{"formula": "ZnMgO2", "sg": "R3m, rhombohedral", "case": "at 4 GPa", "xc": "r²SCAN+D4", "total (electronic + ionic) dielectric constant": 7}
{"formula": "AgPdZrMg", "sg": "F-43m, cubic", "xc": "mBEEF", "computed energy gap [eV]": 0.0}
{"formula": "In4AlP4Sb", "sg": "Imm2", "case": "+1.5% uniaxial strain along [010]", "xc": "BLYP", "V/N [Å³ per atom]": 29}
{"formula": "RhCuSe2", "sg": "R-3m, rhombohedral", "xc": "DFT (r2SCAN)", "electronic density of states near the Fermi level (within about 0.2 eV) [states/eV per atom]": 0.397, "mean Fermi velocity ⟨vF⟩ [10⁵ m/s]": 4.144}
{"formula": "Ni2W", "sg": "Immm, orthorhombic", "case": "on the lattice of WPt2", "xc": "DFT (PBEsol)", "avg. NN distance rNN [Å]": 2.722, "average distance from the Ni site to its 12 nearest neighbors [Å]": 2.769}
{"formula": "Ba5Se4Te", "sg": "I4/m, tetragonal", "case": "on the lattice of Sr5Se4Te", "xc": "PET-OMat-S+D3(BJ) (machine-learned potential)", "remark": "without LO-TO splitting", "highest-frequency Γ mode without LO–TO splitting [cm⁻¹]": 185}
{"formula": "Pt9TiHf2", "sg": "P-3m1, trigonal", "case": "-1.5% biaxial strain in the (0001) plane", "xc": "DFT (r2SCAN)", "electronic density of states near the Fermi level (within about 0.4 eV) [states/eV per atom]": 0.412, "ΔE vs. the undeformed cell [meV per atom]": 11.47, "mean in-plane stress σ∥ (positive = tensile) [GPa]": -8.054}
{"formula": "GaInNa2Se4", "sg": "I-4, tetragonal", "case": "at 1 GPa", "xc": "WC", "remark": "doubtful: it relaxed to a cell whose proportions differ from the given one's by over 8%", "V/N [Å³ per atom]": 27}
{"formula": "BaTaO3", "sg": "Pm-3m", "xc": "hybrid DFT (HSE06)", "computed energy gap [eV]": 0.0}
{"formula": "ZnZrO3", "sg": "R-3", "xc": "DFT (r2SCAN)", "formation energy from the elements [eV atom⁻¹]": -2.8}
{"formula": "Zn2HgCd2Te5", "sg": "R3m, rhombohedral", "xc": "DFT (PBEsol)", "remark": "without LO-TO splitting", "highest-frequency Γ mode without LO–TO splitting [cm⁻¹]": 186}
{"formula": "Ru4Sr2Ge2AsP", "sg": "Amm2, orthorhombic", "xc": "AM05", "remark": "doubtful", "electronic density of states near the Fermi level (within about 0.2 eV) [states/eV per atom]": 0.447}
{"formula": "SiGe4C", "sg": "Cm, monoclinic", "xc": "DFT (r2SCAN)", "volumetric mass density [g/cm³]": 5.010, "avg. NN distance rNN [Å]": 2.150, "a [Å]": 12.37, "unit-cell parameter b [Å]": 3.709, "lattice constant c [Å]": 5.281, "cell angle beta (conventional cell) [deg]": 115.2}
{"formula": "Au5Mn", "sg": "P-62m, hexagonal", "case": "at 3 GPa", "xc": "DFT (r2SCAN)", "remark": "without LO-TO splitting", "highest-frequency Γ mode without LO–TO splitting [cm⁻¹]": 169}
{"formula": "Ga2Ir2YMg", "sg": "P-3m1, trigonal", "xc": "hybrid DFT (HSE06)", "elastic stiffness constant C33 [GPa]": 153.9, "elastic stiffness constant C44 [GPa]": 68.30, "Poisson's ratio (Voigt–Reuss–Hill average)": 0.269, "longitudinal sound velocity vl (polycrystalline) [km/s]": 4.549, "polycrystalline transverse sound velocity [km/s]": 2.558, "θD from the mean sound velocity [K]": 326.2}
{"formula": "chalcopyrite zinc silicon nitride", "xc": "PET-MAD-S 1.6 (machine-learned potential)", "lowest zone-center optical phonon frequency (negative if imaginary) [cm⁻¹]": 186.7}